Simulation summary

We ran r²SCAN + T-matrix and Boltzmann transport on C-site Gd in 3C-silicon carbide (1×10²⁰ cm⁻³ defects in the +3 charge state, Gd displaced from the lattice site on relaxation, without phonon–carrier scattering) (remark: this method missed its lab check on dopants that give free carriers; the defect's scattering is probably a little low) and found that its mean phonon-defect scattering rate (2 THz) is 13 ns⁻¹, its mean phonon-defect scattering rate (3 THz) is 110 ns⁻¹, its mean phonon-defect scattering rate (4 THz) is 300 ns⁻¹, its mean phonon-defect scattering rate (6 THz) is 92 ns⁻¹, its mean phonon-defect scattering rate (8 THz) is 210 ns⁻¹ and its mean phonon-defect scattering rate (12 THz) is 180 ns⁻¹.